Q: What does r2SCAN + T-matrix and Boltzmann transport give for a niobium substitutional (Nb_{Si}) in diamond cubic Si (q = +1, Nb relaxed off-site, no electron–phonon scattering, defect density 1e20 cm⁻³) (remark: this method missed its lab check on dopants that give free carriers)?
A: The average inverse relaxation time for phonon-defect scattering at 1 THz (mass term only) is 0.16 ns⁻¹, the average inverse relaxation time for phonon-defect scattering at 1.5 THz (mass term only) is 1.0 ns⁻¹, the average inverse relaxation time for phonon-defect scattering at 2 THz (mass term only) is 4.7 ns⁻¹, the average inverse relaxation time for phonon-defect scattering at 3 THz (mass term only) is 130 ns⁻¹, the average inverse relaxation time for phonon-defect scattering at 4 THz (mass term only) is 94 ns⁻¹ and the average inverse relaxation time for phonon-defect scattering at 6 THz (mass term only) is 51 ns⁻¹.

Task: estimate the r2SCAN+rVV10//rev-vdW-DF2 result for the elementary step RhCl(PF3)* → Rh(PF3)* + Cl* at the Al/Rh-terminated (110) surface of RhAl (remark: the same calculation in rev-vdW-DF2 missed its lab check; the saddle has no imaginary mode on a rigid slab).
Answer: E_a from the adsorbed reactant 0.40 eV

Q: What does HISS give for the N_O defect in a-In-Ga-O (In/Ga = 3/1) (O site originally coordinated by two Ga (1.84, 1.98 Å) and two In (2.24, 2.43 Å), Fermi level at the CBM, relative to ½N2 and ½O2) (remark: a learned potential made the glass; not checked against measurements, and a related check on crystals missed; a single hole may be bound too weakly; one site in one model)?
A: The defect formation energy, q = 0 is 4.73 eV.

Q: What does r2SCAN+rVV10 give for the 180° domain wall on (010) in polar orthorhombic (Pca21) Hf0.5Zr0.5O2 (with the tetragonal pattern reversed and the polar layers in register, which is locally Pbca, cations ordered in planes that alternate along c, at -1% biaxial strain across the polar axis) (remark: not checked against measurements)?
A: The domain wall energy per unit area is -50.2 mJ/m², the barrier for the whole wall to move one step, with oxygen staying in its cation tetrahedron is 501.9 mJ/m², the field needed for barrier-free propagation of the wall as a whole at T = 0 K (oxygen stays in the same cation tetrahedron) is 29 MV/cm, the cross-wall polarization change (O staying in its cation tetrahedron) is 114.2 μC cm⁻² and the normal expansion at the domain wall, δ_⊥ is -3 pm.

Q: What does HSE06-D3(BJ)//r2SCAN+rVV10 give for the reaction [C8H17S]* + MoCl5 → Cl* + [C8H17S]MoCl4 at a full inhibitor layer of 1-octanethiol (bound by OctSH + OH* → C8H17S* + H2O; 4.5 per nm²) on amorphous Al2O3 film surface with an areal OH density of 7.2/nm² (simulation cell cross-section 1.11 nm²) (remark: not checked against measurements; from a constrained structure, not a true saddle; one patch of a glass that a learned potential made; the slab has a lower form; the top may be a constrained point on the way into the layer)?
A: The transition-state energy referenced to the reactants at infinite separation is -0.04 eV.

Q: What does DFT (r2SCAN) give for an O atom (bonded to 1 In and 2 Zn; 2.09 Å from the defect) at an O vacancy holding two H (charge 0; as two H on metals; the missing O was bonded to 1 In, 1 Ga and 2 Zn; nearest metals Ga at 1.9 Å, Zn at 2.1 Å, Zn at 3.1 Å, In at 3.3 Å and In at 3.4 Å) in amorphous InGaZnO4 quenched at 270 K/ps (remark: such values missed their lab check; a learned potential made the glass; includes a lasting rearrangement of the glass)?
A: The nuclear quadrupole coupling constant C_Q of ¹⁷O is -4.75 MHz and the EFG asymmetry parameter η is 0.48.

Q: What does r2SCAN+rVV10 give for a Si atom (in H5Si2; bonded to 3 H and Si) of reacted Si2H6 (split into H5Si2 (on O) and H (on Si)) on dried amorphous SiO2, with strained, exposed Si and 1.4 free OH per nm² (coverage 0.69 per nm²) (remark: one small patch, and a learned potential made the glass; the surface is metastable, as it has a lower form; other products may be lower)?
A: The Si-H bond length (min) is 1.48 Å, the length of the longest silicon–hydrogen bond is 1.49 Å, the silicon–silicon bond length is 2.33 Å and the z − z(top heavy atom of the adsorbate-free surface) is 0.3 Å.

Task: estimate the rev-vdW-DF2 result for CH2CHC(a) → CHCHC(a) + H(a) on the Mo(321) facet (remark: this method missed its lab check).
Answer: E_a from the adsorbed reactant 0.56 eV